DFT results

We ran PBEsol ΔSCF on r2SCAN geometries on a tungsten substitutional on tin (WSn) in rutile SnO2 (space group P42/mnm, #136) (charge +2, atom: Sn with 6 O at 2.03 to 2.18 Å, 3.2 Å from the defect) (remark: such values missed their lab check, which had only other elements) and found that its core-level Sn 3d binding-energy shift (relative to the perfect crystal) is 0.93 eV.